DFT results

Calculations on InGaAlN₃ [#186] with r2SCAN yield an electron effective mass of 0.17 electron masses. With PBEsol, we obtain for Ga4Te3Se3 [P1] an electron effective mass of 0.18 electron masses. Calculations on Ba₂HFBr₂ [#115] with optB88-vdW yield an electron effective mass of 0.59 electron masses. Calculations on BaPBiO₆ [#149] with r2SCAN yield an electron effective mass of 0.51 electron masses. Calculations on K₂InCl₅ [#5] with r2SCAN+D4 yield an electron effective mass of 0.72 electron masses. With r2SCAN, we obtain for lead indium tantalate [#123] (remark: doubtful) an electron effective mass of 0.48 electron masses. With PBEsol, we obtain for Na2AgAuF8 [Fmmm] (remark: doubtful) an electron effective mass of 2.36 electron masses. Calculations on BaK2SnS2Se2 [C2] with PBEsol yield an electron effective mass of 0.34 electron masses. Calculations on KZn2BO3Br2 [R32] with PBEsol yield an electron effective mass of 0.43 electron masses. Calculations on Ba₄HfSnO₈ [#65] with mBEEF yield an electron effective mass of 0.57 electron masses. With r2SCAN+rVV10, we obtain for ScGeSbS₄ [#160] an electron effective mass of 0.96 electron masses. With PBEsol, we obtain for K₃SbSe₃ [#160] (remark: doubtful) an electron effective mass of 0.97 electron masses. With r2SCAN, we obtain for B₂Al₂NP₃ [#5] an electron effective mass of 0.29 electron masses. Calculations on K2HfTeO6 [Fm-3m] with PBEsol yield an electron effective mass of 0.43 electron masses. Calculations on InGa₂Al₂As₅ [#119] with r2SCAN yield an electron effective mass of 0.08 electron masses. With MS1, we obtain for Al₅Bi₂AsSe₃ [#25] an electron effective mass of 0.17 electron masses. With PBEsol+U, we obtain for CuNiGe₃O₈ [#8] (remark: doubtful) an electron effective mass of 4.37 electron masses. Calculations on Cd6Se3STe2 [C2] with r2SCAN+D4 yield an electron effective mass of 0.10 electron masses. With mBEEF, we obtain for K₄BaSnSe₂Te₂ [#6] an electron effective mass of 0.85 electron masses. Calculations on NaMgAsO4 [I-4] with r2SCAN yield an electron effective mass of 0.48 electron masses. Calculations on K₂SnGeTe₄ [#42] with r2SCAN (remark: doubtful) yield an electron effective mass of 0.35 electron masses. Calculations on SrSbNO2 [Ima2] with rev-vdW-DF2 yield an electron effective mass of 0.78 electron masses. Calculations on NaLaSn₂O₆ [#146] with vdW-DF-C09 yield an electron effective mass of 0.42 electron masses. With mBJ, we obtain for Cs₃RbAu₄ [#221] an electron effective mass of 0.44 electron masses. With revTPSS, we obtain for Mg₂Cd₄SeSTe₄ [#8] an electron effective mass of 0.12 electron masses. Calculations on Ti₄Ni₄In₂SbAs [#82] with PBEsol (remark: doubtful) yield an electron effective mass of 0.63 electron masses. With PBEsol, we obtain for CdIn₄P₄Se [#160] an electron effective mass of 0.04 electron masses. Calculations on Ba₄PBiO [#107] with vdW-DF-cx yield an electron effective mass of 0.19 electron masses. Calculations on CsRbHgGeSe₄ [#82] with PBEsol yield an electron effective mass of 0.29 electron masses. With r2SCAN, we obtain for strontium trisulfide [#113] an electron effective mass of 0.65 electron masses. Calculations on HgZn₃S₃Se [#156] with HLE16 yield an electron effective mass of 0.25 electron masses. Calculations on Cs₂InP [#38] with PBEsol (remark: doubtful: the gap is so narrow that the bands may be inverted) yield an electron effective mass of 0.78 electron masses.